Computed values

| Crystal | Symmetry | Case | Theory | Remark | Result |
|---|---|---|---|---|---|
| La24In7BO48 | Cm | - | r²SCANh | - | calculated band gap 3.81 eV |
| ZrTi2Ge (zirconium titanium germanide) | Cmcm | (131) surface plane | r²SCAN+rVV10 | - | work function 4.34 eV |
| TiW23Rh48 | Pm | - | r2SCAN | - | energy of formation -0.28 eV per atom |
| BaCu9Sn4 | I4/mcm | (001) surface | r2SCAN | on (001), C next to Cu, O to Ba, Cu and Sn | barrier to splitting adsorbed CO2 in r2SCAN 0.87 eV; barrier to splitting gaseous CO2 in r2SCAN 0.57 eV; energy of CO2's fragments side by side in r2SCAN 0.05 eV; transition-state energy for splitting CO2 in r2SCAN 0.57 eV |
| LiPt7 | Fm-3m | - | LDA | - | energy of formation -0.26 eV per atom |
| Bi16FeSn15O56 | P-1 | - | r2SCAN | - | energy of formation -1.60 eV per atom |
| Ta8N13 | Pm | no spin | r2SCAN | - | volume 13.0 Å³ per atom |
| CsAgHfSe3 | Cmcm | - | r²SCAN+rVV10 | - | net moment 0.00 μB per atom |